crystal, system, theory, remark, result
reaction AlH3(N(CH3)3)* → AlH2(N(CH3)3)* + H* on Al-terminated Al3Ta(110) precovered with 7.2 Cl per nm², cell cross-section 1.4 nm^2, RPBE//rev-vdW-DF2, the surface itself rearranges; an adsorbed state may be short-lived; the layer has a lower arrangement that the search missed; may include a further rebuilding of the surface, activation barrier from the adsorbed reactant 0.18 eV
the reaction SiH3SiHSiH3* → SiH3SiH* + SiH3* on Si-terminated HfSi(210) (axes b < c < a), -, optB88-vdW//rev-vdW-DF2, the same calculation in rev-vdW-DF2 missed its lab check, activation barrier from the adsorbed reactant 0.52 eV
dissociation of adsorbed O2 into 2 adsorbed O atoms on Rh(100), -, RPBE//rev-vdW-DF2, it probably has a faster way to split; the saddle is mainly another motion than the bond's breaking, activation barrier from the adsorbed reactant 0.08 eV; energy of the transition state relative to the gas-phase reactant -1.20 eV
SiHOC(CF3)(CHC(CF3)(O))_ad → hfac_ad + SiH_ad at the iridium (100) surface, hfac: hexafluoroacetylacetonate, optB88-vdW//rev-vdW-DF2, the same calculation in rev-vdW-DF2 missed its lab check, activation barrier from the adsorbed reactant 0.45 eV
the reaction Si2Cl6* → SiCl2SiCl3* + Cl* on Si-terminated CoSi2(111) precovered with 16.1 Si per nm², 1.12 nm² cell, r²SCAN+rVV10//rev-vdW-DF2, the same calculation in rev-vdW-DF2 missed its lab check on clean surfaces' barriers, "activation barrier from the adsorbed reactant 0.86 eV; energy of the transition state relative to the gas-phase reactant 0.37 eV; energy of the transition state less that on the clean surface, both relative to the gas 0.05 eV"
the reaction Ru(cod)(CO)3* → Ru(CO)3* + cod* on Ru(0001) precovered with 1.3 cod per nm², "1.59 nm² cell, cod: 1,5-cyclooctadiene", RPBE//rev-vdW-DF2, "an adsorbed state may be short-lived; only an estimate, as no saddle converged", activation barrier from the adsorbed reactant 2.85 eV
decomposition of Mo(C6H6)2* to Mo(C6H6)* + C6H6* on t-MoSi2(112) with Si termination and a precoverage of 15.7 Si/nm², cell cross-section 1.65 nm^2, rev-vdW-DF2, "this method missed its lab check on clean surfaces' barriers; the search may have missed a lower arrangement of the layer; the layer is metastable; the path may rise further; only an estimate, as no saddle converged", activation barrier from the adsorbed reactant 0.32 eV; energy of the transition state relative to the gas-phase reactant -0.74 eV
reaction Si2Cl6* → SiCl2SiCl3* + Cl* on Si-terminated PtSi(011) (axes b < a < c) precovered with 3.8 PF3 per nm², cell cross-section 1.58 nm^2, r²SCAN+rVV10//rev-vdW-DF2, the same calculation in rev-vdW-DF2 missed its lab check on clean surfaces' barriers; the layer has a lower arrangement that the search missed; the surface itself rearranges; DFT didn't follow the whole path, activation barrier from the adsorbed reactant 0.70 eV; energy of the transition state relative to the gas-phase reactant 0.14 eV
reaction Ni(tmeda)* → Ni(CH3N(CH3)CH2CHN(CH3)CH3)* + H* on Ni/Si-terminated NiSi(010) (axes b < a < c), tmeda: tetramethylethylenediamine, RPBE//rev-vdW-DF2, "the barrier may be too low, as DFT didn't follow the whole path; the barrier may be far too high, as the path may not begin at the reactant's lowest pose", activation barrier from the adsorbed reactant 0.94 eV
reaction Al(acac)* → Al* + acac* on Al-terminated NiAl(100), acac: acetylacetonate, rev-vdW-DF2, this method missed its lab check; DFT didn't follow the whole path, activation barrier from the adsorbed reactant 0.39 eV
reaction Zr(CH3O)(MeCp)2(CH3)* → Zr(CH3O)(MeCp)2* + CH3* on Si-terminated ZrSi2(021) (axes c < a < b), -, RPBE//rev-vdW-DF2, "only an estimate, as no saddle converged", activation barrier from the adsorbed reactant 0.01 eV; energy of the transition state relative to the gas-phase reactant 0.07 eV
the reaction Mo(NH2)(PF3)2* → Mo(NH)(PF3)2* + H* on Mo/N-terminated β-Mo2N(001), -, rev-vdW-DF2, this method missed its lab check, activation barrier from the adsorbed reactant 1.28 eV
SiHCl3* → SiCl3* + H* on the Si-terminated Mo3Si(110) surface with 3.7 N(CH3)2/nm² preadsorbed, cell cross-section 1.35 nm^2, r²SCAN+rVV10//rev-vdW-DF2, "the same calculation in rev-vdW-DF2 missed its lab check on clean surfaces' barriers; the layer rearranges into a higher form than its reference, and a lower one may exist; the search may have missed a lower arrangement of the layer", activation barrier from the adsorbed reactant 0.52 eV
the reaction SiH2* → SiH* + H* on Pt(111), -, RPBE//rev-vdW-DF2, the saddle is mainly another motion than the bond's breaking, activation barrier from the adsorbed reactant 0.04 eV
the reaction H2* → 2 H* on Al-terminated D023-ZrAl3(110), -, rev-vdW-DF2, this method missed its lab check; DFT didn't follow the whole path, activation barrier from the adsorbed reactant 0.49 eV; energy of the transition state relative to the gas-phase reactant 0.44 eV
reaction AlH3(N(CH3)3)* → AlH2(N(CH3)3)* + H* on Al/Rh-terminated RhAl(110) precovered with 11.9 F per nm², cell cross-section 1.01 nm^2, optB88-vdW//rev-vdW-DF2, the same calculation in rev-vdW-DF2 missed its lab check on clean surfaces' barriers; the surface itself rearranges; the layer rearranges into a lower form than its reference; an adsorbed state may be short-lived; it may split as it lands; the layer has a lower arrangement that the search missed; the saddle has no imaginary mode on a rigid slab; counts from the reactant's rearranged layer; may include a further rebuilding of the surface; the saddle is mainly another motion than the bond's breaking, activation barrier from the adsorbed reactant 0.25 eV